rhombohedral Sc2Ru3Ni intermetallic [R-3m, #166], Ni_Ru (q = 0) defect, 24-atom cell, chemical potentials of the pure elements / DFT (PBEsol) / defect formation enthalpy ΔH_f: -0.21 eV
monoclinic scandium indium aluminum nitride (ScIn4AlN6) [C2, #5], Sc_In (q = 0) defect (site 4 of 4), 36-atom cell, chemical potentials of the pure elements / MS1 (remark: doubtful: it includes the strain energy of another functional's geometry) / defect formation enthalpy ΔH_f: -3.62 eV
tetragonal strontium platinum aluminum germanide (Sr2Pt4AlGe3) [P-4m2, #115], Va_Pt (q = 0) defect (site 1 of 3), 30-atom cell, chemical potentials of the pure elements / DFT (r2SCAN) / defect formation enthalpy ΔH_f: 1.25 eV
filled skutterudite EuFe4Sb12, Fe_i (q = 0) defect, 34-atom cell, chemical potentials of the pure elements / PET-OMat-S (machine-learned potential) (remark: not the ground state) / defect formation enthalpy ΔH_f: 1.04 eV
tetragonal Ag12CuIn3 intermetallic [P4/mmm, #123], In_i (q = 0) defect, 32-atom cell, chemical potentials of the pure elements / DFT (PBEsol) (remark: doubtful) / defect formation enthalpy ΔH_f: 3.36 eV
monoclinic Ti5Mo5Ge3Si3 [Cm, #8], Mo_Ti (q = 0) defect (next to 3 Ge, 1 Mo and 2 Si), 32-atom cell, chemical potentials of the pure elements / DFT (r2SCAN) / defect formation enthalpy ΔH_f: 1.33 eV
hexagonal Sc10Ga3Bi3 intermetallic [P-62m, #189], Bi_i (q = 0) defect, 32-atom cell, chemical potentials of the pure elements / r2SCAN+SOC (remark: doubtful: it includes the strain energy of another functional's geometry) / defect formation enthalpy ΔH_f: -0.25 eV
SrSnO3 [C2221], neutral O vacancy (site 2 of 4), 40-atom cell, from the pure elements / DFT (r2SCAN) / defect formation enthalpy ΔH_f: 4.32 eV
monoclinic Mg9LaSc2 intermetallic [C2/m, #12], Va_Sc (q = 0) defect, 36-atom cell, chemical potentials of the pure elements / BEEF-vdW (remark: doubtful: it includes the strain energy of another functional's geometry) / defect formation enthalpy ΔH_f: 1.69 eV
hexagonal francium nickel bromide (FrNiBr3) [P63/mmc, #194], Br_Ni (q = 0) defect, 30-atom cell, chemical potentials of the pure elements / hybrid DFT (HSE06) (remark: doubtful: it includes the strain energy of another functional's geometry) / defect formation enthalpy ΔH_f: 5.56 eV
monoclinic Al2BP3 [Cm, #8], Al_P (q = 0) defect (site 2 of 6), 72-atom cell, chemical potentials of the pure elements / DFT-LDA (remark: doubtful: it includes the strain energy of another functional's geometry) / defect formation enthalpy ΔH_f: 2.56 eV
tetragonal barium gold tin germanide (Ba2Au3Sn4Ge) [P-4m2, #115], Sn_Au (q = 0) defect (5-fold site), 30-atom cell, chemical potentials of the pure elements / PET-OMat-S (machine-learned potential) / defect formation enthalpy ΔH_f: 0.86 eV
rhombohedral ordered MgGa0.5Al1.5O4 [R3m, #160], Al_Mg (q = 0) defect (6-fold site), 56-atom cell, chemical potentials of the pure elements / DFT (PBEsol) / defect formation enthalpy ΔH_f: 0.58 eV
tetragonal Ti2WCo intermetallic [P4/mmm, #123], Va_Ti (q = 0) defect, 32-atom cell, chemical potentials of the pure elements / r2SCAN+rVV10 (remark: doubtful: it includes the strain energy of another functional's geometry) / defect formation enthalpy ΔH_f: 3.75 eV
tetragonal Ni5GeSi [P4/mmm, #123], Va_Ni (q = 0) defect (11-fold site), 28-atom cell, chemical potentials of the pure elements / DFT-LDA (remark: doubtful: it includes the strain energy of another functional's geometry) / defect formation enthalpy ΔH_f: 1.53 eV
hexagonal PdCu3 intermetallic [P63/mmc, #194], N_i (q = 0) defect, 24-atom supercell, Pd-rich conditions / DFT-LDA (remark: doubtful: it includes the strain energy of another functional's geometry) / defect formation enthalpy ΔH_f: 0.63 eV
tetragonal WFePd6 intermetallic [P4/mmm, #123], Va_Pd (q = 0) defect (next to 4 Fe and 8 Pd), 32-atom cell, chemical potentials of the pure elements / DFT (r2SCAN) (remark: doubtful: the run may have ended in a false, metastable or unconverged electronic or spin state) / defect formation enthalpy ΔH_f: 1.57 eV
rhombohedral Sc4AuAg2In intermetallic [R-3m, #166], Va_Ag (q = 0) defect, 32-atom cell, chemical potentials of the pure elements / r2SCAN+SOC (remark: doubtful: it includes the strain energy of another functional's geometry) / defect formation enthalpy ΔH_f: 1.14 eV
monoclinic ICl [Cm, #8], Va_I (q = 0) defect (next to 1 Cl and 1 I), 32-atom supercell, I-rich conditions / r2SCAN+D3(BJ) / defect formation enthalpy ΔH_f: 1.12 eV
Y8P3S4 [C2/m], neutral P vacancy (site 1 of 2), 30-atom cell, from the pure elements / hybrid DFT (HSE06) (remark: doubtful: it includes the strain energy of another functional's geometry) / defect formation enthalpy ΔH_f: 4.16 eV
triclinic indium gallium arsenide (InGa2As3) [P1, #1], Va_As (q = 0) defect (site 3 of 4), 36-atom cell, chemical potentials of the pure elements / DFT (r2SCAN) (remark: doubtful) / defect formation enthalpy ΔH_f: 3.19 eV
Mn6Co5Pt [Immm], neutral Mn vacancy (next to 7 Co, 6 Mn and 1 Pt), 24-atom cell, from the pure elements / PET-OMat-S (machine-learned potential) / defect formation enthalpy ΔH_f: 2.49 eV
rhombohedral GaGeSe [R-3m, #166], Ga_Ge (q = 0) defect, 24-atom cell, chemical potentials of the pure elements / r2SCAN+D3(BJ) / defect formation enthalpy ΔH_f: 0.53 eV
Pt3NiAl4 [P4/mmm], neutral Ni vacancy, 32-atom cell, from the pure elements / r2SCAN+rVV10 / defect formation enthalpy ΔH_f: 0.96 eV
cubic BaSrHgSn intermetallic [F-43m, #216], Ba_Hg (q = 0) defect, 32-atom cell, chemical potentials of the pure elements / PET-OMat-S (machine-learned potential) / defect formation enthalpy ΔH_f: 1.18 eV
Ca3LaAl8 [R3m], neutral Ca vacancy (next to 12 Al, 1 Ca and 3 La), 48-atom cell, from the pure elements / vdW-DF-cx (remark: doubtful: it includes the strain energy of another functional's geometry) / defect formation enthalpy ΔH_f: 2.16 eV
tetragonal zirconium rhodium silicide (ZrRh5Si) [P4/mmm, #123], Rh_Si (q = 0) defect, 28-atom cell, chemical potentials of the pure elements / hybrid DFT (HSE06) (remark: doubtful: it includes the strain energy of another functional's geometry) / defect formation enthalpy ΔH_f: 5.15 eV
Mg4La3Sc [P4/mmm], neutral Mg vacancy (9-fold site), 32-atom cell, from the pure elements / MS-B86bl (remark: doubtful: it includes the strain energy of another functional's geometry) / defect formation enthalpy ΔH_f: 1.48 eV
rhombohedral sodium lead cadmium chloride (Na2PbCdCl6) [R3, #146], Pb_Na (q = 0) defect (site 2 of 2), 30-atom cell, chemical potentials of the pure elements / r2SCAN+rVV10 / defect formation enthalpy ΔH_f: 3.81 eV
trigonal tin germanide (SnGe5) [P3m1, #156], Ge_Sn (q = 0) defect (site 1 of 2), 48-atom supercell, Sn-rich conditions / DFT-LDA (remark: doubtful: it includes the strain energy of another functional's geometry) / defect formation enthalpy ΔH_f: -0.08 eV
tetragonal FePd6Al intermetallic [P4/mmm, #123], Al_Fe (q = 0) defect, 32-atom cell, chemical potentials of the pure elements / SCAN+rVV10 (remark: doubtful: it includes the strain energy of another functional's geometry) / defect formation enthalpy ΔH_f: -1.95 eV
GaSe, neutral Ga vacancy in a sheet, 36-atom cell, Ga-rich / DFT (r2SCAN) / defect formation enthalpy ΔH_f: 3.23 eV